Crystal; Space group; Case; Theory; Remark; Calculated direct gap Eg,dir [eV]; measured
monoclinic Cd₄SSeTe₂; Pm; -; HSE06@PBE; -; 1.012; -
WO3; Cmcm; -; DFT (r2SCAN); -; 1.622; WO3 (P21/c): smallest direct gap = 3.5 eV (direct optical gap, photoelectrochemical)
SnPb3Se3Te; Pm; -; DFT-PBEsol; doubtful: the gap is so narrow that the bands may be crossed or inverted; 0.065; -
monoclinic InGaO₃; C2/m; (010) plane strained biaxially by +3%; HSE06@PBE; -; 3.164; unstrained InGaO3 (β-Ga2O3 type, C2/m): band gap = 3.3 eV (approximate)